r2SCAN+U shifted to the HSE06 gap predicts that ScCrO4 (space group C2221, orthorhombic) has a calculated E_onset − Eg of 0.12 eV, an E_onset (direct absorption, α = 10/μm) of 1.92 eV, a direct absorption coefficient at 589 nm of 19 per μm and a limiting efficiency of a 0.5-micrometre-thick solar cell based on the direct absorption spectrum of 20.6 %.
r2SCAN+U shifted to the HSE06 gap gives Co2O3F (space group Cmce, orthorhombic) a calculated E_onset − Eg of 0.59 eV, an E_onset (direct absorption, α = 10/μm) of 1.57 eV, a direct absorption coefficient at 589 nm of 21 per μm and a limiting efficiency of a 0.5-micrometre-thick solar cell based on the direct absorption spectrum of 16.5 %.
r2SCAN+rVV10 shifted to the HSE06 gap predicts that Cs3RbAg2As2 (space group Pm, monoclinic) has a calculated E_onset − Eg of 0.26 eV, an E_onset (direct absorption, α = 10/μm) of 2.33 eV, a direct absorption coefficient at 589 nm of 1.8 per μm and a limiting efficiency of a 0.5-micrometre-thick solar cell based on the direct absorption spectrum of 22.7 %.
r2SCAN shifted to the HSE06 gap gives AcZnSnH (space group P3m1, trigonal) a calculated E_onset − Eg of 0.53 eV, an E_onset (direct absorption, α = 10/μm) of 1.65 eV, a direct absorption coefficient at 589 nm of 70 per μm and a limiting efficiency of a 0.5-micrometre-thick solar cell based on the direct absorption spectrum of 14.0 %.
r2SCAN+rVV10 shifted to the HSE06 gap predicts that NaSr3Sb2H (space group Immm) has a calculated E_onset − Eg of 0.12 eV, an E_onset (direct absorption, α = 10/μm) of 2.44 eV, a direct absorption coefficient at 589 nm of 4.4 per μm and a limiting efficiency of a 0.5-micrometre-thick solar cell based on the direct absorption spectrum of 27.1 %.
r2SCAN+rVV10 shifted to the HSE06 gap predicts that Na2PmAcTe4 (space group P2/m) (remark: 4f levels left out) has a calculated E_onset − Eg of 0.70 eV, an E_onset (direct absorption, α = 10/μm) of 2.81 eV, a direct absorption coefficient at 589 nm of 0.057 per μm and a limiting efficiency of a 0.5-micrometre-thick solar cell based on the direct absorption spectrum of 8.3 %.
r2SCAN+rVV10 shifted to the HSE06 gap gives K2LiVSe4 (space group Fddd, orthorhombic) a calculated E_onset − Eg of 0.10 eV, an E_onset (direct absorption, α = 10/μm) of 2.64 eV, a direct absorption coefficient at 589 nm of 0.65 per μm and a limiting efficiency of a 0.5-micrometre-thick solar cell based on the direct absorption spectrum of 19.8 %.
r2SCAN+rVV10 shifted to the HSE06 gap gives RbAuGa2Br8 (space group P-3, trigonal) a calculated E_onset − Eg of 0.72 eV, an E_onset (direct absorption, α = 10/μm) of 4.12 eV, a direct absorption coefficient at 589 nm of 0.00 per μm and a limiting efficiency of a 0.5-micrometre-thick solar cell based on the direct absorption spectrum of 2.5 %.
r2SCAN+rVV10 shifted to the HSE06 gap predicts that AgCrP2Se6 (space group C2, monoclinic) has a calculated E_onset − Eg of 0.25 eV, an E_onset (direct absorption, α = 10/μm) of 1.85 eV, a direct absorption coefficient at 589 nm of 15 per μm and a limiting efficiency of a 0.5-micrometre-thick solar cell based on the direct absorption spectrum of 24.6 %.
r2SCAN shifted to the HSE06 gap predicts that KCr5Se8 (space group C2/m, monoclinic) has a calculated E_onset − Eg of 0.30 eV, an E_onset (direct absorption, α = 10/μm) of 1.40 eV, a direct absorption coefficient at 589 nm of 29 per μm and a limiting efficiency of a 0.5-micrometre-thick solar cell based on the direct absorption spectrum of 22.3 %.
r2SCAN+rVV10 shifted to the HSE06 gap gives Ba3Ga2Te6 (space group C2/c, monoclinic) a calculated E_onset − Eg of 0.46 eV, an E_onset (direct absorption, α = 10/μm) of 2.63 eV, a direct absorption coefficient at 589 nm of 0.087 per μm and a limiting efficiency of a 0.5-micrometre-thick solar cell based on the direct absorption spectrum of 13.4 %.
r2SCAN shifted to the HSE06 gap + SOC predicts that CsK2Ag3Bi2 (space group R-3m, rhombohedral) has a calculated E_onset − Eg of 0.11 eV, an E_onset (direct absorption, α = 10/μm) of 1.81 eV, a direct absorption coefficient at 589 nm of 26 per μm and a limiting efficiency of a 0.5-micrometre-thick solar cell based on the direct absorption spectrum of 28.9 %.
r2SCAN+rVV10 shifted to the HSE06 gap gives K2NbI2Br4 (space group C2/m) a calculated E_onset − Eg of 0.12 eV, an E_onset (direct absorption, α = 10/μm) of 2.70 eV, a direct absorption coefficient at 589 nm of 0.27 per μm and a limiting efficiency of a 0.5-micrometre-thick solar cell based on the direct absorption spectrum of 13.5 %.
r2SCAN+rVV10 shifted to the HSE06 gap gives Ba3BiP (space group Pnma, orthorhombic) a calculated E_onset − Eg of 0.21 eV, an E_onset (direct absorption, α = 10/μm) of 2.06 eV, a direct absorption coefficient at 589 nm of 12 per μm and a limiting efficiency of a 0.5-micrometre-thick solar cell based on the direct absorption spectrum of 26.7 %.
r2SCAN+rVV10 shifted to the HSE06 gap predicts that Cs2Pd2RhS4 (space group Fmmm) has a calculated E_onset − Eg of 0.12 eV, an E_onset (direct absorption, α = 10/μm) of 3.09 eV, a direct absorption coefficient at 589 nm of 0.70 per μm and a limiting efficiency of a 0.5-micrometre-thick solar cell based on the direct absorption spectrum of 25.4 %.
r2SCAN+rVV10 shifted to the HSE06 gap predicts that Ba3SnP3 (space group P21/c, monoclinic) has a calculated E_onset − Eg of 0.04 eV, an E_onset (direct absorption, α = 10/μm) of 1.83 eV, a direct absorption coefficient at 589 nm of 14 per μm and a limiting efficiency of a 0.5-micrometre-thick solar cell based on the direct absorption spectrum of 31.8 %.